Simulation summary

crystal	symmetry	system	method	remark	formation energy [eV per atom]	measured
rhombohedral copper indium telluride CuInTe₂	R3m	-	r2SCAN	-	-0.3	CuInTe2 (I-42d): formation enthalpy = -107.1 kJ/mol
Nb2CoIrSi2	P-4m2	-	optB88-vdW	doubtful: it includes the strain energy of another functional's geometry	-0.6	-
Ca2TcO4	I4/mmm	-	r2SCAN	-	-2.6	-
orthorhombic ordered Al₀.₆In₀.₄N	Immm	-	SevenNet-0 (machine-learned potential)	-	-0.4	-
orthorhombic ordered Au₂Sn₀.₅Ge₀.₅Sb	Imma	ordered, space group Imma, 62% unlike pairs	PBEsol	-	0.0	-
tetragonal ordered InAu₂Sb₀.₅P₀.₅	I4/mmm	-	PET-OMat-S (machine-learned potential)	-	0.0	-
orthorhombic titanium hafnium tantalum oxide TiHf₂TaO₈	C222	-	PBEsol	not the ground state	-3.2	-
tetragonal lead zinc technetium oxide Pb₂ZnTcO₆	I4/m	-	WC	doubtful: it includes the strain energy of another functional's geometry	-1.4	-